Calculated properties

Crystal, Symmetry, System, Functional, Remark, Result, measured
Sc3Rh2In3, P-62m, -, DFT-HSE06, -, density of states within about 0.2 eV of the Fermi level 0.483 states/eV per atom, -
ordered Cs0.5Rb0.5ZnAs, P-3m1, -, TASK, -, calculated band gap 1.58 eV, -
Mg2SeTe, R-3m, -, DFT-HSE06, -, calculated band gap 1.14 eV, -
MgSe (magnesium selenide), P4_2/mnm, biaxially strained by +0.8% in the (100) plane, M06, -, calculated band gap 4.37 eV, "unstrained MgSe (zincblende, F-43m): band gap = 4.0 eV"
RbGaSbH, P3m1, -, r²SCAN+D3(BJ), doubtful: it includes the strain energy of another functional's geometry, formation energy -0.42 eV per atom, -
Nb6RuAu, Pm-3, -, HSE03, -, bulk modulus 217 GPa, -
TiAl3-type Pd3In, I4/mmm, "+2.25% uniaxial strain along [110], other dimensions held", DFT-HSE06, -, lowest optical phonon at the zone centre (negative if imaginary) 125.6 cm⁻¹, -
Ru3Al2Sn, P-3m1, keeping the Fe3Al2Sn lattice, DFT (LDA), -, density of states within about 0.2 eV of the Fermi level 0.522 states/eV per atom, -
V3Au, Cmmm, -, DFT-HSE06, doubtful: it includes the strain energy of another functional's geometry, formation energy 0.00 eV per atom, -
RuNO2F6, Cmmm, under an applied pressure of 1.5 GPa, HSE06+D3(BJ), -, calculated band gap 3.60 eV, -
Pt3Ni3Ge2Si, P-62m, -, DFT-PBEsol, -, volume 13.1 Å³ per atom, -
ScGaAlN3, I4mm, -, PET-OMat-S (machine-learned potential), -, formation energy -1.01 eV per atom, -
CuAsS, P-3m1, -, DFT-r2SCAN, without LO-TO splitting, highest zone-center phonon 363 cm⁻¹, -
Rh3Cu6InSn2, C2/m, -, optPBE-vdW, -, volume 14.9 Å³ per atom, -
MgHe2TiF6, Fm-3m, -, DFT-r2SCAN, -, static dielectric constant 6.2, -
CoSn, Cmcm, -, HISS, -, volume 16.1 Å³ per atom, -
GaAl2N3, Immm, -2.4% uniaxial strain along [010], DFT-r2SCAN, -, lattice constant a 2.922 Å; lattice constant b 4.003 Å; lattice constant c 8.774 Å; density 5.362 g/cm³; mean distance to the nearest neighbour 2.002 Å; shortest distance from Al to its first shell of neighbours 2.002 Å, -
Ba2CuZn, R3m, under an applied pressure of 1.5 GPa, SevenNet-l3i5 (machine-learned potential), -, lowest optical phonon at the zone centre (negative if imaginary) 50.00 cm⁻¹, -
TiVSi2C4, Pm, -, r²SCAN-L, -, density of states within about 0.4 eV of the Fermi level 0.439 states/eV per atom; energy of mixing from TiSi3C4 and TiV3C4 in the Pmm2 structure 80.93 meV/atom, -
CsAsSTe, R3m, -, DFT-HSE06, -, calculated smallest direct gap 2.021 eV; hole mass (harmonic mean over directions) 0.504 m_e, -
ordered HgSe0.8Te0.2, R3m, -2.4% axial strain in the [0001] direction, Stillinger-Weber (force field), -, volume 28.9 Å³ per atom, -
CaSc2Pt3, P4/mmm, -, PET-OMat-S (machine-learned potential), without LO-TO splitting, highest zone-center phonon 255 cm⁻¹, -
VNb4N5, P-6m2, -, DFT-HSE06, -, lowest optical phonon at the zone centre (negative if imaginary) 119.0 cm⁻¹, -
Zr3Pd2Zn, P4mm, -, MACE-MPA-0 (machine-learned potential), -, bulk modulus 124 GPa, -